BEEF-vdW predicts that the (100) facet of indium orthophosphate (InPO4) [#82] (7.8 Å thick film) has an ionization potential of 8.6 eV.

r²SCAN+SOC gives the (110) facet of GaAg2PdF6 [#2] (12.9 Å thick film) (remark: doubtful: it includes the strain energy of another functional's geometry) a surface energy of 0.5 J/m².

HISS gives the (100) facet of Al3AsSb2 [#119] (8.5 Å thick film) an electron affinity of 4.0 eV.

HSE06 hybrid DFT predicts that the (110) facet of CrSr2BaF8 [#2] (7.1 Å thick film) has an electron affinity of 1.4 eV.

GGA-PBEsol gives the (010) facet of InMgCsAs2 [#12] (8.8 Å thick film) a surface energy of 0.5 J/m².

optB88-vdW gives a neutral In vacancy (V_In) (next to 2 N and 2 P) in Al2In2N3P [#6] (-2.4% biaxial epitaxial strain on (001) (ordered-phase indexing), 32-atom simulation cell) a theoretical widest gap near the Fermi level of 0.557 eV and a theoretical gap between filled and empty levels of 0.071 eV.

r2SCAN meta-GGA predicts that Hf replacing Zr (Hf_Zr) in zirconium(IV) fluoride (ZrF4) [#141] (1 out of 8) has a substitution energy of -0.1 eV.

r2SCAN meta-GGA gives neutral Cu on the P site (Cu_P) in Cu5AgP [#123] (28 atoms per supercell, pure elements as reference) a formation energy of 1.4 eV.

MACE-MPA-0 (machine-learned potential) predicts that S substituting for O in ZnAl2O4 spinel [Fd-3m] (1 in 16) has a substitution energy of 4.4 eV.

GGA-PBEsol predicts that Zn2CdSeTe2 [#119] has a theoretical widest gap near the Fermi level of 0.761 eV and a theoretical gap between filled and empty levels of 0.761 eV.

WC predicts that Pt2In3 [P-3m1] has a density of states within about 0.4 eV of the Fermi level of 0.251 states/eV per atom.

GGA-PBEsol predicts that AuPtCa2 [#123] has a density of states within about 0.4 eV of the Fermi level of 0.427 states/eV per atom.